HSE06 ΔSCF on r²SCAN+rVV10 geometries gives a surface N atom (bonded to H and Si, and to C of the adsorbate; donating an H bond to N; 0.6 Å below the adsorbate-free surface's top heavy atom) beside reacted 2,2,6,6-tetramethyl-3,5-heptanedione (enol) (inserted into a surface Si-N bond) on a-Si3N4 with 4.3 NH2 sites and 4.3 NH sites per nm² of surface (surface coverage 0.43 nm⁻²) (remark: its lab check passed, but had no case like this; one small patch, and a learned potential made the glass; the surface is metastable, as it has a lower form; other products may be lower) a N 1s binding energy (referenced to the vacuum level of the adsorbate-free surface, calibrated to one measured line) of 401.63 eV and a ΔBE(N 1s) vs. the substrate peak of 0.55 eV.
PBEsol ΔSCF on r²SCAN+rVV10 geometries predicts that an N atom (in C6H17HfN3; bonded to 2 C and Hf) of the adsorbed product of the step O-Hf(NMe2)3* + O → O-Hf(NMe2)2(NMeCH2)* + OH (earlier: Hf(NMe2)4 binds at O-H and loses NMe2 as HNMe2) on hydroxylated (-111) surface of monoclinic HfO2 with 2.3 terminal and 2.3 bridging OH groups per nm² (surface coverage 0.76 nm⁻²) (remark: its lab check passed, but had no case like this; the product may have lower forms) has a N 1s binding energy (referenced to the vacuum level of the adsorbate-free surface, calibrated to one measured line) of 402.86 eV.
PBEsol ΔSCF on r²SCAN+rVV10 geometries predicts that a surface N atom (bonded to 3 Al, and to Hf of the adsorbate; level with the adsorbate-free surface's top heavy atom) beside reacted Hf(NEtMe)4 (split into C9H24HfN3 (on Al and N) and C3H8N (on Al)) on clean (10-10) surface of AlN (surface coverage 0.59 nm⁻²) (remark: its lab check passed, but had no case like this; other products may be lower) has a N 1s binding energy (referenced to the vacuum level of the adsorbate-free surface, calibrated to one measured line) of 401.20 eV and a ΔBE(N 1s) vs. the substrate peak of -0.15 eV.
RPBE ΔSCF on r²SCAN+rVV10 geometries gives a surface N atom (bonded to H and 3 Ti, and to Al of the adsorbate; 0.2 Å above the adsorbate-free surface's top heavy atom) beside the adsorbed product of the step N-H* + AlMe3 → N-AlMe2* + CH4 on TiN(111) slab capped by a complete layer of NH in place of the next N plane (surface coverage 1.08 nm⁻²) (remark: its lab check passed, but had no case like this; an idealized termination; the product may have lower forms) an EB(N 1s) (EF = 0, calibrated to one experimental line) of 397.08 eV and a ΔBE(N 1s) vs. the substrate peak of -0.14 eV.